DFT results

We ran rVV10 on SnBrI (Pnma) and found that its computed minimum direct band gap is 2.255 eV. We ran PBEsol on LiNbRhTl (F4̄3m) (remark: doubtful) and found that its static relative permittivity is 41. When CdMn₃Se₂Te₂ (R3m) is calculated with LDA (remark: not the ground state), the magnetization M is 1.9 μ_B/atom. We ran HSE06+D3(BJ) on Zr₃S₄Te₂ (C2/m) and found that its computed band gap is 0.0 eV.